{"compound": "orthorhombic AlB7N8", "space_group": "Imm2", "method": "DFT-r2SCAN", "computed minimum direct energy gap [eV]": 3.408}
{"compound": "tetragonal Ba2NaTlI6", "space_group": "P4/mmm", "system": "keeping the TlNaPb2I6 lattice", "method": "HSE06@PBE", "computed minimum direct energy gap [eV]": 2.167}
{"compound": "hexagonal Al2CO", "space_group": "P-6m2", "method": "DFT-r2SCAN", "computed minimum direct energy gap [eV]": 2.502}
{"compound": "Sb2Se2Te", "system": "sheet", "method": "HSE06+D3(BJ)", "computed minimum direct energy gap [eV]": 1.251}
{"compound": "orthorhombic TiGeO4", "space_group": "Cmmm", "system": "(100) biaxial strain, ε = -1%", "method": "B3LYP", "computed minimum direct energy gap [eV]": 3.114}
{"compound": "γ-InSe", "system": "at 3 gigapascals", "method": "HSE06@PBE", "computed minimum direct energy gap [eV]": 1.061, "expt.": "InSe (rhombohedral, R3m) at ambient pressure: smallest direct gap 1.35 eV"}
{"compound": "trigonal In2BiYO6", "space_group": "P-3m1", "system": "(0001) biaxial strain, ε = +1.5%", "method": "HSE06@PBE", "computed minimum direct energy gap [eV]": 3.742}
{"compound": "orthorhombic Zr2InTlO6", "space_group": "Amm2", "method": "HSE06@PBE", "computed minimum direct energy gap [eV]": 4.256}